First-principles data

At the r2SCAN+rVV10 shifted to the HSE06 gap level, Cs4LaCe3S8 (space group R-3m) shows a refractive index at long wavelengths of 2.00, an electronic permittivity of 4.02, a refractive index at 589 nm of 2.06, a birefringence at long wavelengths of 0.068, a birefringence at 589 nm of 0.080 and a Abbe number of 23.
According to r2SCAN+rVV10 shifted to the HSE06 gap, C$_2$H$_9$Ag$_2$N$_2$S$_3$Sb (space group Pc, #7) has a refractive index at long wavelengths of 2.25, an electronic permittivity of 5.07, a refractive index at 589 nm of 2.39, a birefringence at long wavelengths of 0.091, a birefringence at 589 nm of 0.122 and a Abbe number of 11.